Calculated properties

Formula; Case; Functional; Minimum Ni-Mo distance [Å]; Bader-analysis charge state of the nickel solute (negative = electrons gained) [e]; Additional expansion perpendicular to the boundary plane vs. the clean boundary [Å]
Ni at the Σ11 (113)[1-10] symmetric tilt grain boundary in bcc Mo; substituting for Mo, 3.04 solute atoms per nm²; r2SCAN; 2.39; -0.74; -0.22